{"compound": "amorphous InGaZnO4", "system": "Zn atom (bonded to 4 O; to 5 O without the defect; 2.50 Å from the defect) at an O vacancy (charge 0; the missing O was bonded to 1 In, 1 Ga and 2 Zn; nearest metals Ga at 1.8 Å, In at 2.3 Å, Zn at 2.5 Å, Zn at 2.5 Å and Zn at 3.2 Å)", "method": "HSE06 on r²SCAN geometries", "remark": "such values missed their lab check; a learned potential made the glass", "⁶⁷Zn quadrupolar coupling constant C_Q [MHz]": 26.7}